| Crystal | Symmetry | Functional | Result |
|---|---|---|---|
| YSc$_{2}$As$_{3}$ | P-3m1, no. 164 | r²SCAN | N_4d(E$_{F}$) of Y in states/(eV·Y atom) 0.12; N_3d(E$_{F}$) of Sc in states/(eV·Sc atom) 0.12; N_4s(E$_{F}$) of As in states/(eV·As atom) 0.00; N_4p(E$_{F}$) of As in states/(eV·As atom) 0.075 |
| HfTe$_{2}$ | P6$_{3}$mc, no. 186 | r2SCAN+rVV10 | N_5d(E$_{F}$) of Hf in states/(eV·Hf atom) 0.27; N_5s(E$_{F}$) of Te in states/(eV·Te atom) 0.004; N_5p(E$_{F}$) of Te in states/(eV·Te atom) 0.056 |